Calculated properties

We ran rev-vdW-DF2 on an ordered monolayer of the thiol C2H6S (R-SH → RS* + ½ H2, R = ethyl) on bare RuAl(110) (3.99 molecules per nm², 1 per cell) (remark: this kind of calculation missed its lab check; r2SCAN+rVV10's magnetism here may be an artefact; such changes were mostly too negative) and found that its change in work function on coating is -1.26 eV.

When an ordered monolayer of the thiol C11H25NS (R-SH → RS* + H*, R = 11-aminoundecyl, H* on a surface anion) on bare (001) surface of the monoclinic polymorph of WO₃ (1.84 molecules/nm², 1 per cell) is calculated with rev-vdW-DF2 (remark: this kind of calculation missed its lab check; such changes were mostly too negative; protons moved, so the layer isn't quite the equation's product), the change in work function on coating (the step in the vacuum level, with no band bending) is -1.62 eV.

When an ordered monolayer of the alcohol C18H38O (R-OH → RO* + H*, R = octadecyl, H* on a surface anion) on uncovered (110) surface of GeO₂ with the rutile structure (4.2 molecules/nm², 3 per cell) is calculated with optB88-vdW on rev-vdW-DF2 geometries (remark: this kind of calculation missed its lab check; sensitive to the slab's thickness; such changes were mostly too negative; protons moved, so the layer isn't quite the equation's product), the change in work function on coating (the step in the vacuum level, with no band bending) is -2.24 eV.

We ran r2SCAN+rVV10 on rev-vdW-DF2 geometries on an ordered monolayer of the amine C18H39N (R-NH2 → RNH2*, R = octadecyl) on bare Ni(111) (4.81 molecules per nm², 1 per cell) (remark: this kind of calculation missed its lab check; such changes were mostly too negative) and found that its change in work function on coating is -3.05 eV.

We ran r2SCAN+rVV10 on rev-vdW-DF2 geometries on an ordered monolayer of the thiol C6HF5S (R-SH → RS* + H*, R = pentafluorophenyl, H* on a surface anion) on bare AlN(10-10) (4.32 molecules per nm², 2 per cell) (remark: this kind of calculation missed its lab check; such changes were mostly too negative) and found that its change in work function on coating (the step in the vacuum level, with no band bending) is 1.01 eV.

We ran r2SCAN+rVV10 on rev-vdW-DF2 geometries on an ordered monolayer of the thiol C6H6S (R-SH → RS* + ½ H2, R = phenyl) on clean palladium (111) surface (3.81 molecules/nm², 2 per cell) (remark: this kind of calculation missed its lab check; r2SCAN+rVV10's magnetism here may be an artefact; such changes were mostly too negative) and found that its change in work function on coating is -1.56 eV.

We ran optB88-vdW on rev-vdW-DF2 geometries on an ordered monolayer of the carboxylic acid C11H5F17O2 (R-COOH → RCOO* + ½ H2, R = 1H,1H,2H,2H-perfluorodecyl) on bare Nb(110) (2.61 molecules per nm², 1 per cell) (remark: this kind of calculation missed its lab check; such changes were mostly too negative; noisy by about 0.05 eV; a carboxylate has bent over, and binds through its carbon too) and found that its change in work function on coating is 0.09 eV.

We ran rev-vdW-DF2 on an ordered monolayer of the phosphonic acid C6H7O3P (R-PO(OH)2 → RPO3H* + ½ H2, R = phenyl) on bare CoSi2(111), ending in a Si-Co-Si trilayer (3.28 molecules/nm², 2 per cell) (remark: this kind of calculation missed its lab check; such changes were mostly too negative; a proton has passed between the heads, so the equation gives their average form) and found that its change in work function on coating is -1.57 eV.

When an ordered monolayer of the sulfonic acid C10H5F17O3S (R-SO3H → RSO3* + ½ H2, R = 1H,1H,2H,2H-perfluorodecyl) on clean tantalum (110) surface (3.72 molecules/nm², 2 per cell) is calculated with rev-vdW-DF2 (remark: this kind of calculation missed its lab check; such changes were mostly too negative), the change in work function on coating is -1.23 eV.

We ran rev-vdW-DF2 on an ordered monolayer of the sulfonic acid C18H38O3S (R-SO3H → RSO3* + ½ H2, R = octadecyl) on bare Ir(111) (3.93 molecules per nm², 1 per cell) (remark: this kind of calculation missed its lab check; such changes were mostly too negative) and found that its change in work function on coating is -0.46 eV.

When an ordered monolayer of the alcohol C18H38O (R-OH → RO* + ½ H2, R = octadecyl) on clean cobalt (0001) surface (3.81 molecules/nm², 1 per cell) is calculated with optB88-vdW on rev-vdW-DF2 geometries (remark: this kind of calculation missed its lab check; such changes were mostly too negative; noisy by about 0.05 eV), the change in work function on coating is -1.81 eV.

We ran r2SCAN+rVV10 on rev-vdW-DF2 geometries on an ordered monolayer of the carboxylic acid C13H26O2 (R-COOH → RCOO* + ½ H2, R = dodecyl) on bare β-Mo2N(001) (3.69 molecules per nm², 2 per cell) (remark: this kind of calculation missed its lab check; r2SCAN+rVV10's magnetism here may be an artefact; such changes were mostly too negative) and found that its change in work function on coating is -0.87 eV.

We ran BEEF-vdW on rev-vdW-DF2 geometries on an ordered monolayer of the thiol C10H5F17S (R-SH → RS* + ½ H2, R = 1H,1H,2H,2H-perfluorodecyl) on bare Cu(110) (2.79 molecules per nm², 1 per cell) (remark: this kind of calculation missed its lab check; without the metal adatoms that real thiolates bind; such changes were mostly too negative; a thicker slab binds a little more weakly) and found that its change in work function on coating is 0.40 eV.

We ran BEEF-vdW on rev-vdW-DF2 geometries on an ordered monolayer of the alcohol C4H10O (R-OH → RO* + ½ H2, R = butyl) on bare Ag(111) (3.97 molecules per nm², 2 per cell) (remark: this kind of calculation missed its lab check; such changes were mostly too negative) and found that its change in work function on coating is -0.58 eV.

We ran BEEF-vdW on rev-vdW-DF2 geometries on an ordered monolayer of the amine C8H19N (R-NH2 → RNH2*, R = octyl) on clean aluminum (111) surface (3.63 molecules/nm², 1 per cell) (remark: this kind of calculation missed its lab check; such changes were mostly too negative; a thicker slab binds a little more weakly) and found that its change in work function on coating is -2.44 eV.

When an ordered monolayer of the alkyne C10H18 (Ge-H* + R-C≡CH → Ge-CH=CHR*, R = octyl) on Ge(111):H (1 H per topmost Ge) (3.61 molecules/nm², 1 per cell) is calculated with optB88-vdW on rev-vdW-DF2 geometries (remark: this kind of calculation missed its lab check; such changes were mostly too negative), the change in work function on coating (the step in the vacuum level, with no band bending) is -0.88 eV.

When an ordered monolayer of the carboxylic acid C7H6O2 (R-COOH → RCOO* + ½ H2, R = phenyl) on clean platinum (111) surface (4.28 molecules/nm², 2 per cell) is calculated with rev-vdW-DF2 (remark: this kind of calculation missed its lab check; such changes were mostly too negative), the change in work function on coating is -2.23 eV.

When an ordered monolayer of the phosphonic acid C18H39O3P (R-PO(OH)2 → RPO3H* + H*, R = octadecyl, H* on a surface anion) on uncovered (110) surface of TiO₂ with the rutile structure (5.23 molecules/nm², 2 per cell) is calculated with optB88-vdW on rev-vdW-DF2 geometries (remark: this kind of calculation missed its lab check; sensitive to the slab's thickness; such changes were mostly too negative; not every molecule is bonded to the surface; protons moved, so the layer isn't quite the equation's product), the change in work function on coating (the step in the vacuum level, with no band bending) is -1.60 eV.

We ran r2SCAN+rVV10 on rev-vdW-DF2 geometries on an ordered monolayer of the phosphonic acid C11H25O4P (R-PO(OH)2 → RPO3H* + H*, R = 11-hydroxyundecyl, H* on a surface anion) on clean (10-10) facet of GaN (2.43 molecules/nm², 2 per cell) (remark: this kind of calculation missed its lab check; such changes were mostly too negative; protons moved, so the layer isn't quite the equation's product) and found that its change in work function on coating (the step in the vacuum level, with no band bending) is 1.88 eV.

We ran r2SCAN+rVV10 on rev-vdW-DF2 geometries on an ordered monolayer of the phosphonic acid C18H39O3P (R-PO(OH)2 → RPO3H* + H*, R = octadecyl, H* on a surface anion) on bare (001) surface of the monoclinic polymorph of ZrO₂ (3.73 molecules/nm², 1 per cell) (remark: this kind of calculation missed its lab check; such changes were mostly too negative; the surface may rebuild to a lower form; includes a rearrangement of the surface) and found that its change in work function on coating (the step in the vacuum level, with no band bending) is -1.27 eV.

We ran r2SCAN+rVV10 on rev-vdW-DF2 geometries on an ordered monolayer of the phosphonic acid C12H27O3P (R-PO(OH)2 → RPO3H* + ½ H2, R = dodecyl) on clean ruthenium (0001) surface (3.17 molecules/nm², 1 per cell) (remark: this kind of calculation missed its lab check; such changes were mostly too negative) and found that its change in work function on coating is -2.07 eV.

We ran r2SCAN+rVV10 on rev-vdW-DF2 geometries on an ordered monolayer of the alkene C10H20 (C-H* + R-CH=CH2 → C-CH2CH2R*, R = octyl) on H-terminated diamond(111), with one H on each top C atom (4.56 molecules/nm², 1 per cell) (remark: this kind of calculation missed its lab check; such changes were mostly too negative) and found that its change in work function on coating (the step in the vacuum level, with no band bending) is -0.40 eV.

When an ordered monolayer of the silanetriol C11H24O3Si (O-H* + R-Si(OH)3 → O-Si(OH)2R* + H2O, R = undec-10-enyl) on fully OH-capped 4H-SiC(0001) surface, one OH per topmost Si (4.07 molecules/nm², 1 per cell) is calculated with BEEF-vdW on rev-vdW-DF2 geometries (remark: this kind of calculation missed its lab check; on the hexagonally stacked one of this polytype's two terraces; such changes were mostly too negative; the silanes aren't cross-linked; the uncoated slab has two close forms, which differ in work function), the change in work function on coating (the step in the vacuum level, with no band bending) is 1.23 eV.

When an ordered monolayer of the sulfonic acid C10H5F17O3S (R-SO3H → RSO3* + H*, R = 1H,1H,2H,2H-perfluorodecyl, H* on a surface anion) on bare (1-102) surface of α-Al₂O₃ (2.05 molecules/nm², 1 per cell) is calculated with BEEF-vdW on rev-vdW-DF2 geometries (remark: this kind of calculation missed its lab check; such changes were mostly too negative), the change in work function on coating (the step in the vacuum level, with no band bending) is 0.12 eV.

When an ordered monolayer of the alcohol C8H18O (R-OH → RO* + ½ H2, R = octyl) on bare NiAl(110) (3.46 molecules per nm², 2 per cell) is calculated with rev-vdW-DF2 (remark: this kind of calculation missed its lab check; such changes were mostly too negative), the change in work function on coating is -1.77 eV.

We ran optB88-vdW on rev-vdW-DF2 geometries on an ordered monolayer of the alcohol C10H5F17O (R-OH → RO* + H*, R = 1H,1H,2H,2H-perfluorodecyl, H* on a surface anion) on clean wurtzite ZnO(10-10) slab (1.99 molecules/nm², 1 per cell) (remark: this kind of calculation missed its lab check; such changes were mostly too negative) and found that its change in work function on coating (the step in the vacuum level, with no band bending) is -0.51 eV.

When an ordered monolayer of the aminosilane C15H33NSi (O-H* + R-SiMe2(NMe2) → O-SiMe2R* + HNMe2, R = undec-10-enyl) on (0001) surface of β-Si₃N₄ with OH and NH coverages of 6.0 and 6.0 nm⁻² (2 molecules/nm², 1 per cell) is calculated with rev-vdW-DF2 (remark: this kind of calculation missed its lab check; such changes were mostly too negative), the change in work function on coating (the step in the vacuum level, with no band bending) is -0.99 eV.

We ran BEEF-vdW on rev-vdW-DF2 geometries on an ordered monolayer of the phosphonic acid C11H26NO3P (R-PO(OH)2 → RPO3H* + H*, R = 11-aminoundecyl, H* on a surface anion) on bare rutile SnO2(110) (4.66 molecules per nm², 2 per cell) (remark: this kind of calculation missed its lab check; sensitive to the slab's thickness; such changes were mostly too negative; not every molecule is bonded to the surface; a proton has passed between the heads, so the equation gives their average form) and found that its change in work function on coating (the step in the vacuum level, with no band bending) is -1.62 eV.

We ran optB88-vdW on rev-vdW-DF2 geometries on an ordered monolayer of the amine C4H11N (R-NH2 → RNH2*, R = butyl) on bare hexagonal La2O3(0001) (2.99 molecules per nm², 2 per cell) (remark: this kind of calculation missed its lab check; such changes were mostly too negative) and found that its change in work function on coating (the step in the vacuum level, with no band bending) is -1.18 eV.

When an ordered monolayer of the phosphonic acid C6H7O3P (R-PO(OH)2 → RPO3H* + ½ H2, R = phenyl) on clean (100) facet of ZrN (3.18 molecules/nm², 1 per cell) is calculated with optB88-vdW on rev-vdW-DF2 geometries (remark: this kind of calculation missed its lab check; such changes were mostly too negative; noisy by about 0.05 eV), the change in work function on coating is 0.05 eV.

When an ordered monolayer of the aminosilane C16H37NSi (O-H* + R-SiMe2(NMe2) → O-SiMe2R* + HNMe2, R = dodecyl) on Si(111), with one OH on each top Si atom (3.13 molecules/nm², 2 per cell) is calculated with BEEF-vdW on rev-vdW-DF2 geometries (remark: this kind of calculation missed its lab check; such changes were mostly too negative; includes a rearrangement of the surface), the change in work function on coating (the step in the vacuum level, with no band bending) is -0.37 eV.

We ran BEEF-vdW on rev-vdW-DF2 geometries on an ordered monolayer of the sulfonic acid C4H10O3S (R-SO3H → RSO3* + ½ H2, R = butyl) on clean gold (111) surface (3.43 molecules/nm², 1 per cell) (remark: this kind of calculation missed its lab check; such changes were mostly too negative; without the herringbone reconstruction) and found that its change in work function on coating is 0.98 eV.